Computed values

At the r2SCAN level, the (11-20) face of CaZnGe (P63/mmc, #194) (t_film = 8.5 Å) shows a γ_surf of 1.1 J/m2. At the PBEsol level, the (110) face of Fe2CoNi (Pmmm, #47) (t_film = 6.1 Å) shows an average nearest-neighbour interatomic distance of 2.447 Å, a slab thickness between the outermost nuclei of 4.023 Å and a smallest interatomic separation of 2.443 Å. According to LDA, neutral interstitial P in In3AlPSb3 (Pmm2, #25) (32-atom host supercell, chemical potentials taken from the elemental phases) (remark: doubtful: it includes the strain energy of another functional's geometry) has a defect formation enthalpy ΔH_f of 1.4 eV. At the optPBE-vdW level, a Ga dopant on an Al site in Heusler NbCo2Al (sublattice concentration 1/8) shows an electronic DOS in a window of about ±0.4 eV centered on the Fermi energy of 0.492 states/eV per atom, a net spin magnetic moment per cell of 15.99 μ_B and a largest on-site spin moment of 1.007 μ_B. According to HSE06, Sn substituting for Se in zinc-blende CdSe (F-43m) (1 in 16) has a calculated HOMO-LUMO energy gap ΔE_HL of 0.000 eV, a net spin magnetic moment per cell of 2 μ_B and a largest on-site spin moment of 0.533 μ_B. At the MACE-MPA-0 (machine-learned potential) level, Sc2PAs (P63/mmc, #194) shows a formation enthalpy of -1.4 eV per atom. At the rSCAN level, the (010) face of Mg2Cd2HgS5 (Cm, #8) (t_film = 6.1 Å) shows a VBM depth below vacuum of 6.2 eV. According to r2SCAN, AgLiCdSiSeS3 (P1, #1) has a formation enthalpy of -0.8 eV per atom. According to r2SCAN, Cd4Hf3SnO12 (P-1, #2) has a calculated bandgap energy of 2.8 eV. According to N12, HoCoGe2 (Cmcm) has an electronic DOS in a window of about ±0.2 eV centered on the Fermi energy of 1.153 states/eV per atom, a spin polarization P close to the Fermi level of -53.25 % and a largest on-site spin moment of 3.434 μ_B. At the SevenNet-0 (machine-learned potential) level, a neutral Mo antisite on the vanadium site in Nb2VMo (Fm-3m, #225) (32-atom host supercell, chemical potentials taken from the elemental phases) shows a defect formation enthalpy ΔH_f of -0.6 eV. At the SevenNet-l3i5 (machine-learned potential) level, Ba2MnN4 (Fmmm, #69) shows a mean atomic volume of 16 Å³ per atom. At the MACE-MPA-0 (machine-learned potential) level, Ba4Ru3O10 (Cmce) shows a formation enthalpy of -2.0 eV per atom. At the HSEsol level, Ga substituting for Ge in BaAg2Ge2 (I4/mmm) (25% Ga) shows an electronic DOS in a window of about ±0.4 eV centered on the Fermi energy of 0.305 states/eV per atom. At the AM05 level, Pb substituting for Ga in Mg4RhGa (I4/mcm) (1 in 4) (remark: doubtful: it includes the strain energy of another functional's geometry) shows a substitution energy E_sub of 0.7 eV. At the LDA level, an In dopant on an Al site (14-fold site) in ScTiNi4Al2 (P4/mmm, #123) (sublattice concentration 1/8) shows an electronic DOS in a window of about ±0.4 eV centered on the Fermi energy of 0.680 states/eV per atom.